{"formula": "Ti2Cu6B", "sg": "Fm-3m", "case": "in the Ti2Ir6B lattice", "xc": "GGA-PBEsol", "net magnetic moment μ [μB per atom]": 0.25}
{"formula": "RuPtCu2Al2", "sg": "Fmm2", "case": "in the RuCoCu2Al2 lattice", "xc": "r²SCAN", "calculated bandgap [eV]": 0.00}
{"formula": "Sr3TiGeO7", "sg": "I4mm", "case": "in the Sr3TiSnO7 lattice", "xc": "HSEsol", "calculated min. direct gap [eV]": 3.708}
{"formula": "FeRhPdMn", "sg": "I-4m2", "xc": "r²SCAN", "remark": "doubtful: it relaxed to a cell whose proportions differ from the given one's by over 8%", "density of states within about 0.2 eV of the Fermi energy [states/eV per atom]": 0.419, "mean Fermi velocity ⟨vF⟩ [10⁵ m/s]": 4.747, "near-EF spin polarization [%]": 23.87, "highest spin moment of any atom [Bohr magnetons]": 4.031}
{"formula": "Ta3MnFe2", "sg": "P4/mmm", "xc": "LDA (VWN)", "near-EF spin polarization [%]": 60.08}
{"formula": "ordered Cd0.75Hg0.25S", "sg": "Pmm2", "xc": "HSE", "formation energy per atom [eV atom⁻¹]": -0.61}
{"formula": "Pb5MgSe3S3", "sg": "P4/mmm", "xc": "GGA-PBEsol", "formation energy per atom [eV atom⁻¹]": -0.64}
{"formula": "ordered TiI2.5Br0.5", "sg": "Amm2", "xc": "LDA", "remark": "doubtful: the gap is so narrow that the bands may be crossed or inverted", "calculated min. direct gap [eV]": 0.123}
{"formula": "Y3CuAg2Al3", "sg": "P-62m", "xc": "r²SCAN", "formation energy per atom [eV atom⁻¹]": -0.49}
{"formula": "Ag5FI4", "sg": "I4/mmm", "xc": "GFN1-xTB (tight binding)", "electron band mass [mₑ]": 0.59}
{"formula": "Hg2Zn3S2Te3", "sg": "R3m", "case": "-3% uniaxial strain along [1-100]", "xc": "MACE-MPA-0 (machine-learned potential)", "atomic volume [A^3/atom]": 28.3}
{"formula": "ordered Cs0.25Rb0.25Li0.5Br", "sg": "Imm2", "case": "sheared by +3.6% between the [100] and [010] axes", "xc": "optPBE-vdW", "calculated bandgap [eV]": 4.29}
{"formula": "PbHg6Te7", "sg": "R3m", "xc": "AM05", "formation energy per atom [eV atom⁻¹]": -0.20}
{"formula": "C2H6Zn", "sg": "P2_1/c", "case": "under 1 GPa pressure", "xc": "rMGGAC", "remark": "doubtful", "directionally averaged hole effective mass (harmonic mean) [mₑ]": 2.229}
{"formula": "TaZnAl2", "sg": "I-4m2", "xc": "GGA-PBEsol", "lowest zone-centre optic mode frequency (negative when imaginary) [cm-1]": 134.4}
{"formula": "WC-type RuB", "case": "under 6 GPa pressure", "xc": "PET-MAD-S 1.6 (machine-learned potential)", "atomic volume [A^3/atom]": 9.8}
{"formula": "BaFe4O7", "sg": "P63/m", "xc": "TM", "remark": "not the ground state; doubtful: it includes the strain energy of another functional's geometry", "formation energy per atom [eV atom⁻¹]": -1.50}
{"formula": "C4H12Br4FeP", "sg": "F-43m", "xc": "r²SCAN+D3(BJ)", "net magnetic moment μ [μB per atom]": 0.23}
{"formula": "ordered Na0.25Li0.75O", "sg": "P-1", "case": "56% unlike-species pairs, P-1 ordering", "xc": "TASK", "remark": "doubtful: the cells may differ in a second way, such as a distortion that only some of them made, so their differences needn't come from the stated change", "calculated bandgap [eV]": 3.80}
{"formula": "Ga7AlSe5S3", "sg": "P3m1", "case": "+4.5% shear strain between [1-100] and [11-20]", "xc": "rev-vdW-DF2", "directionally averaged hole effective mass (harmonic mean) [mₑ]": 0.298, "E_strain [meV per atom]": 5.412, "shear stress [GPa]": 1.618}
{"formula": "LaYO3", "sg": "Imma", "xc": "GGA-PBEsol", "electron band mass [mₑ]": 0.71}
{"formula": "BaSrInSbO6", "sg": "F-43m", "xc": "r²SCAN", "atomic volume [A^3/atom]": 13.9}
{"formula": "CsBi4Te6", "sg": "C2/m", "case": "(100) biaxial strain, ε = -1%", "xc": "r²SCAN", "electron band mass [mₑ]": 0.23}
{"formula": "Ga3NP2", "sg": "P3m1", "xc": "GGA-PBEsol", "bulk modulus [GPa]": 99}